First-principles data

crystal & case & method & remark & abs(E$_{domain}$ 1 − E$_{domain}$ 2) of the defect [eV] \\
\hline
V_O at the 180° domain wall parallel to (100) in the polar orthorhombic Pca2₁ phase of HfO$_2$ & with the tetragonal pattern kept and the polar layers in register, charge 0, defect at (0.25, 0.75, 0.25) of the non-polar parent's cell, 3-fold O site, one defect per 51 Å² of wall & PBEsol on r2SCAN+rVV10 geometries & not checked against measurements & 0.001 \\
interstitial O at the 180° domain wall on (010) in polar orthorhombic (Pca21) Hf0.5Zr0.5O2 & with the tetragonal pattern reversed and the polar layers in register, which is locally Pbca, cations ordered in planes that alternate along c, charge -2, defect at (0, 0, 0.5) of the non-polar parent's cell, one defect per 53 Å² of wall & HSE06 on r2SCAN+rVV10 geometries & not checked against measurements; the defect partly reverses its neighbours; the defect changes its form as the wall passes; uncorrected for its images' field, which can attract the wall & 0.001 \\
lanthanum replacing zirconium paired with a vacancy of oxygen at the 180-degree domain wall on (010) in polar orthorhombic (Pca21) ZrO$_2$ & with the tetragonal pattern reversed and the polar layers in register, which is locally Pbca, charge +1, defect at (0, 0, 0) and (-0.25, -0.25, 0.25) of the non-polar parent's cell, 3-fold O site, one defect per 54 Å² of wall & r2SCAN on r2SCAN+rVV10 geometries & not checked against measurements; uncorrected for its images' field, which can attract the wall; the defect changes its form as the wall passes & 0.001 \\
lanthanum replacing hafnium paired with a vacancy of oxygen at the 180-degree domain wall on (100) in polar orthorhombic (Pca21) HfO$_2$ & with the tetragonal pattern kept and the polar layers in register, charge +1, defect at (0.5, 0, 0.5) and (0.25, -0.25, 0.75) of the non-polar parent's cell, 3-fold O site, one defect per 51 Å² of wall & PBEsol on r2SCAN+rVV10 geometries & not checked against measurements; the defect's form is only metastable; uncorrected for its images' field, which can attract the wall; the defect changes its form as the wall passes & 0.466 \\
yttrium replacing zirconium paired with a vacancy of oxygen at the 180-degree domain wall on (010) in polar orthorhombic (Pca21) ZrO$_2$ & with the tetragonal pattern kept and the polar layers in register, charge +1, defect at (0, 0, 0) and (-0.25, -0.25, 0.25) of the non-polar parent's cell, 3-fold O site, one defect per 54 Å² of wall & PBEsol on r2SCAN+rVV10 geometries & not checked against measurements; uncorrected for its images' field, which can attract the wall & 0.034 \\
Y_Hf–V_O defect pair at a 90° head-to-tail domain wall on the (011) plane of ferroelectric Hf$_{0.5}$Zr$_{0.5}$O$_2$ (Pca21) & a twin that exchanges b and c, by the operation (a,c,b), cations ordered in planes that alternate along a, charge +1, defect at (0, 0, 0) and (0.25, -0.25, -0.25) of the non-polar parent's cell, 3-fold O site, one defect per 75 Å² of wall & HSE06 on r2SCAN+rVV10 geometries & not checked against measurements; the periodic cell distorts the wall's potential step; uncorrected for its images' field, which can attract the wall & 0.001 \\
aluminum replacing hafnium paired with a vacancy of oxygen at the 180-degree domain wall on (100) in polar orthorhombic (Pca21) HfO$_2$ & with the tetragonal pattern reversed and the polar layers in register, charge +1, defect at (0, 0, 0) and (-0.25, -0.25, -0.25) of the non-polar parent's cell, 3-fold O site, one defect per 51 Å² of wall & LDA on r2SCAN+rVV10 geometries & not checked against measurements; the defect partly reverses its neighbours; uncorrected for its images' field, which can attract the wall; the defect changes its form as the wall passes & 0.016 \\
Al in place of Hf paired with a vacancy of O at the 180° domain wall on (100) in polar orthorhombic (Pca21) Hf0.5Zr0.5O2 & with the tetragonal pattern reversed and the polar layers in register, cations ordered in planes that alternate along c, charge +1, defect at (0, 0, 0) and (0.25, -0.25, -0.25) of the non-polar parent's cell, 3-fold O site, one defect per 51 Å² of wall & HSE06 on r2SCAN+rVV10 geometries & not checked against measurements; the defect partly reverses its neighbours; the defect changes its form as the wall passes; uncorrected for its images' field, which can attract the wall & 0.579 \\
Sr_Hf at the 180° domain wall on (100) in polar orthorhombic HfO$_2$ (space group Pca2_1) & with the tetragonal pattern kept and the polar layers in register, charge -2, defect at (0, 0, 0) of the non-polar parent's cell, one defect per 51 Å² of wall & r2SCAN+rVV10 & not checked against measurements; uncorrected for its images' field, which can attract the wall & 0.009 \\
La in place of Hf paired with a vacancy of O at the 180° domain wall on (100) in polar orthorhombic (Pca21) Hf0.5Zr0.5O2 & with the tetragonal pattern reversed and the polar layers in register, cations ordered in planes that alternate along c, charge +1, defect at (0, 0, 0) and (-0.25, -0.25, 0.25) of the non-polar parent's cell, 3-fold O site, one defect per 51 Å² of wall & PBEsol on r2SCAN+rVV10 geometries & not checked against measurements; uncorrected for its images' field, which can attract the wall & 0.008 \\
yttrium replacing hafnium paired with a vacancy of oxygen at the 180-degree domain wall on (100) in polar orthorhombic (Pca21) HfO$_2$ & with the tetragonal pattern kept and the polar layers in register, charge +1, defect at (0, 0, 0) and (0.25, -0.25, -0.25) of the non-polar parent's cell, 3-fold O site, one defect per 51 Å² of wall & LDA on r2SCAN+rVV10 geometries & not checked against measurements; uncorrected for its images' field, which can attract the wall & 0.239 \\